r2SCAN+rVV10 run on Mo₂W₂S₃Te₅ (space group P3m1, No. 156), Nb_{W} (next to 6 Te), 25% Nb substitution (remark: doubtful: the moment doesn't fit the electron count, so bands are partly filled on this k-mesh) finished: cell spin magnetic moment = 0.855 Bohr magnetons, largest local spin magnetic moment μ_spin = 0.390 Bohr magnetons
PBEsol run on CaWO4 (space group I41/a), Zr substituting for Ca, 12.5% Zr finished: cell spin magnetic moment = 2 Bohr magnetons, largest local spin magnetic moment μ_spin = 0.339 Bohr magnetons